First-principles data

low-density a-InGaZnO4 (ρ = 5.53 g/cm³), O atom (bonded to 2 In, 1 Ga and 1 Zn; 3.49 Å from the defect) at interstitial H (charge +1; as a hydroxyl; nearest metals In at 2.5 Å, Zn at 2.6 Å, Zn at 2.8 Å, Ga at 2.9 Å and Zn at 3.2 Å) by DFT (r2SCAN) (remark: not checked against measurements; a learned potential made the glass; without the cell's charged background, about 0.2 eV higher per unit of positive charge; with the core hole its sign may differ) => initial-state O 1s core-level binding energy shift relative to the O average in the defect-free film 0.90 eV, initial-state O 1s core-level binding energy shift relative to the same atom in the defect-free structure 0.21 eV